DFT results

Crystal	Space group	System	Theory	Remark	Calculated bandgap [eV]	experiment
Y₃O	No. 167	-	vdW-DF-cx	-	0.00	-
Co₃PdNi₈	No. 12	-	HSE	doubtful: the cell isn't fully relaxed	0.00	-
Ag₂ZnGeTe₄	No. 82	-	HSE	-	0.91	-
hexagonal boron nitride	-	uniaxially strained by +1.2% along [11̄00]	B3PW91	-	5.77	unstrained BN (hexagonal, P63/mmc): band gap = 6.4 eV (approximate)
KMgCdInSe2S2	C2	-	evGW0@r²SCAN	-	3.03	-
GeSi₇C₂	No. 160	at 6 GPa	r²SCAN	-	0.00	-
Zn2VO4	C2/m	-	HISS	doubtful	4.06	-
K₂TlAsF₆	No. 146	-	DSH	-	7.49	-
MgCdSn₂Bi₄	No. 82	-	DFT-LDA	-	0.00	-
Ga₃AlN₂P₂	No. 160	-	DFT-LDA	-	0.00	-
MgO	Fm-3m	-	LC-ωPBE	-	12.29	band gap = 7.7 eV (direct, optical)
titanium phosphide (TiP)	No. 225	-	optB88-vdW	-	0.00	-